Computed values

| formula | space group | case | theory | remark | result |
|---|---|---|---|---|---|
| rutile TiO₂ supercell (8 formula units) containing 2 interstitial H plus 1 Ba substituting for Ti | - | lowest arrangement found, stress-free, space group Cm, the ideal rutile cell's axes a ≤ b, single domain at 0 K and fixed strain | GGA-PBEsol | the same calculation in r2SCAN+rVV10 missed its lab check; the rutile cell is partly reconstructed; undoped rutile TiO2 comes out much too soft | relative permittivity ε_r in the b direction from the D–E chord between ±1 MV/cm 38.5; induced polarisation along the b axis at 1 MV/cm, in the stiffer sense 3.27 μC/cm²; energy storage density at 1 MV/cm along b, in the stiffer direction 1.62 J/cm³; induced polarization along b at 1 MV/cm for the field polarity with the larger response 3.38 μC/cm²; volumetric capacitive energy density at 1 MV cm⁻¹ along b, for the field sign giving the larger induced polarization 1.69 J/cm³ |
| InSb | #216 | CTB on (111), a rotation twin, under 3% compressive strain along the plane's normal, counting the work against that constant stress | PBEsol on r2SCAN geometries | - | fault-induced potential step ΔV (electron potential energy), crossing towards the cation face 0.002 eV |
| bare CoSi2(111), ending in a Si-Co-Si trilayer | - | C atom (bonded to O and Co, and to Co of the surface) of intact adsorbed CoCp(CO)2, coverage 0.91 per nm² | PBEsol ΔSCF on r2SCAN+rVV10 geometries | not checked against measurements; partly dissociated, with a bond stretched by over 18% | C 1s core-level shift relative to C bonded to O and Co in gas-phase CoCp(CO)2, after adding the work function of the adsorbate-free surface -1.79 eV |
| the reaction iPr-amd* + NH3* → HiPr-amd* + NH2* on Co(0001) | - | HiPr-amd: N,N'-diisopropylacetamidine, iPr-amd: N,N'-diisopropylacetamidinate | r2SCAN+rVV10//rev-vdW-DF2 | not checked against measurements | energy of reaction with all species adsorbed separately 0.48 eV |
| Cu | #225 | in compression along [110], other stresses relaxed | r²SCAN | - | d(Cu–Cu) of the most stretched bond at a compressive strain of 0% 2.527 Å; d(Cu–Cu) of the most stretched bond at a compressive strain of 0.8% 2.529 Å; d(Cu–Cu) of the most stretched bond at a compressive strain of 2% 2.533 Å; d(Cu–Cu) of the most stretched bond at a compressive strain of 4% 2.538 Å; d(Cu–Cu) of the most stretched bond at a compressive strain of 6% 2.544 Å |
| a-Al₂SiO₅ | - | one triplet O2 molecule, at one cell's bottleneck, in a ring of 3 Al, 4 Si and 7 O atoms, centred 1.56 Å from the nearest atom of the undisturbed glass, closest contact O to O 2.28 Å | r2SCAN on r2SCAN+rVV10 geometries | not checked against measurements; a learned potential made the glass; bonds of the glass change; the search can miss sites where the gas takes an electron or reacts | permeation barrier (highest point on the lowest-barrier path through the glass, relative to the free gas) 2.75 eV |
| Nb | #229 | off-center Ar on the Nb site | r²SCAN | - | point-defect relaxation volume from a 216-site supercell calculation 5.1 Å^3; separation between the defect atom and its nearest Nb neighbour 2.66 Å; off-center displacement of the Ar defect atom 0.66 Å; Q_Bader(Ar), defect atom -0.35 e |
| Al substituting for Zr in amorphous Cu₅₀Zr₅₀ | - | mean over sites | PBEsol on r2SCAN geometries | not checked against measurements; a learned potential made the glass; only 1 site gave a value | substitutional energy with respect to bulk aluminum and bulk zirconium -0.48 eV |
| gaseous GeI | - | - | ωB97M-V//PBE0-D3(BJ) | spin-orbit coupling is treated only roughly | ground-state spin multiplicity 2 |
| one hydrogen atom at an oxygen vacancy site in amorphous InGaZnO₄ with a low density of 4.75 g/cm³ | - | Fermi level at the conduction band minimum, against ½O2 and ½H2 | DD-PBE0 | a learned potential made the glass; not checked against measurements | site-to-site standard deviation of the formation energy in charge state +1 0.43 eV |
| MoO₂Cl₂ adsorbed on H-terminated Si(110), with one H on each top Si atom | - | coverage 0.80 per nm², intact | rev-vdW-DF2//r2SCAN+rVV10 | not checked against measurements; at best metastable, as a reacted form is lower in r2SCAN+rVV10 | adsorption energy E_ads (negative = exothermic) -0.32 eV |
| (101) face of alpha-cristobalite SiO₂ carrying 4.9 hydroxyls per square nanometre as single silanols | - | C atom (in C4H12NSi; bonded to 3 H and C; one of 2 alike) of the adsorbed product of the step O-H* + SiH2(NEt2)2 → O-SiH2(NEt2)* + HNEt2, coverage 0.61 per nm² | r2SCAN ΔSCF on r2SCAN+rVV10 geometries | its lab check passed, but had no case like this; the product may have lower forms | E_B(C 1s) (adsorbate-free surface E_vac = 0, calibrated to one experimental line) 290.38 eV |
| F⁻-assisted hydrolysis of the Si–N bond in the silicon nitride cluster model Si(NHSiH₃)₂(OH)-NHSiH₃ in aqueous solution | - | 3 further explicit waters, etchant at 1 mol/L, associative path | r2SCAN-D4/SMD//B3LYP-D4 | this method missed its lab check; ωB97M-V's Si-N barriers are far below those from measured etch rates | activation free energy at 25 °C (largest rise from the reactants or any earlier minimum) 86.2 kJ/mol; common logarithm of the transition-state theory (TST) rate per bond per second in 1 molar etchant at 25 °C -2.3 |
| MoO₂Cl₂ on hydroxylated m-HfO₂(-111) (2.3 terminal OH, 2.3 bridging OH, 2.3 H₂O per nm²) | - | coverage 0.76 per nm², intact | HSE06-D3//r2SCAN+rVV10 | not checked against measurements; a bond of the surface opens | adsorption energy E_ads (negative = exothermic) -2.26 eV |
| gaseous Sn(SH)2 | - | name: bis(sulfanyl)tin | binary-encounter-Bethe (BEB) theory on Hartree-Fock orbitals with an ωB97M-V threshold | not checked against measurements | peak electron-impact total ionization cross section (TICS) 12.4 Å²; electron impact energy at maximum σ_ion 56 eV |
| corundum (Al₂O₃) | - | carbon dopant on an aluminum site complexed with a nitrogen dopant on an oxygen site, charge +1, spin 1/2, about C1 symmetry, nucleus: O with 4 Al at 1.83 to 1.97 Å, 2.66 Å from the atom with the most spin | HSE | this charge is never the stable one | ¹⁷O Fermi contact term -6.53 MHz; A_dip(¹⁷O) (A∥ = A_iso + 2A_dip) -5.15 MHz; ¹⁷O quadrupolar coupling constant C_Q 2.32 MHz; quadrupolar asymmetry parameter η_Q 0.49; site spin magnetisation (Voronoi-cell integration) 0.028 electrons; s contribution to the site's PAW-sphere spin magnetisation 0.001 electrons |
| gaseous SnCl | - | name: tin monochloride | ωB97X-D3(BJ) | - | interatomic distance d(Sn-Cl) 2.356 Å |
| reaction AsBr₃(g) + e⁻ → AsBr₂(g) + Br⁻(g) | - | - | r2SCAN-D4//ωB97X-D3(BJ) | not checked against measurements | minimum energy thermochemically required for the reaction at 0 K -0.74 eV |
| Ca-doped tetragonal (P42/nmc) Hf₀.₅Zr₀.₅O₂ with Ca on 6.25% of cation sites and compensating vacancies on 3.12% of O sites | - | clamped to the polar phase's (001) plane at -2% biaxial strain, in its own lowest orientation, one quasi-random Hf15Zr15Ca2O62 cell | r2SCAN+rVV10 | the tetragonal cell is distorted, and is tetragonal only on average | mass density ρ 8.034 g/cm^3; effective frequency of the polar lattice vibrations 262 cm⁻¹ |
| SiF₄ on the (211) surface of iridium | - | - | detailed balance with unit sticking on rev-vdW-DF2 | this method missed its lab check on binding energies | log10 k_des (s⁻¹) at 200 °C 12.7; log10 k_des (s⁻¹) at 300 °C 13.0; log10 k_des (s⁻¹) at 400 °C 13.1 |
| SiTi(100) surface | #62 | outer planes as cut: Ti/Ti/Si/Si at depths of 0.0/1.0/1.8/2.4 Å, axes: 6.5 × 3.6 × 5.0 Å | optB88-vdW//rev-vdW-DF2 | not checked against measurements | WF 3.88 eV |
| (Ca, Si)-codoped w-AlN with Ca on 8.33% and Si on 8.33% of cation sites | - | (0001) film at -1% biaxial strain, one quasi-random Al40Ca4Si4N48 cell | GGA-PBEsol | not checked against measurements | cell parameter a 3.117 Å; c-axis lattice parameter 5.075 Å |
| Mo(CH₂CHCH₂)₄* → Mo(CH₂CHCH₂)₃* + CH₂CHCH₂* on Mo(110) | - | - | optB88-vdW//rev-vdW-DF2 | the same calculation in rev-vdW-DF2 missed its lab check | E_TS − E_IS, with the adsorbed reactant as initial state 0.55 eV; E_TS − E(gas-phase reactant) -1.61 eV |
| NH₃* → NH₂* + H* on Al/Ir-terminated IrAl(110) | - | - | rev-vdW-DF2 | this method missed its lab check | E_TS − E_IS, with the adsorbed reactant as initial state 1.06 eV; E_TS − E(gas-phase reactant) 0.12 eV |